Simulation summary

Ca₄Zn₄AsP₃H₄ (space group Cm)
functional: PET-OMat-S (machine-learned potential)
shear modulus (Hill average): 42.17 GPa
Young's modulus (Hill average): 101.4 GPa
highest zone-centre vibration of the computed cell: 1343 cm⁻¹
energy of mixing from CaZnPH and CaZnAsH in the P63mc structure: 1.801 meV/atom
Poisson's ratio (Hill average): 0.202
longitudinal speed of sound in a polycrystal: 5.617 km/s